Simulation summary

compound & space group & case & theory & result \\
\hline
VTiTaO$_{6}$ & P4$_{2}$nm & - & r2SCANh & calculated gap between the highest occupied and lowest unoccupied levels 1.715 eV; largest on-site spin moment 1.809 μB \\
gamma-GaSe & R3m & Si substituting for Se (site 2 of 2), 1 in 14 & DSH & calculated gap between the highest occupied and lowest unoccupied levels 0.895 eV \\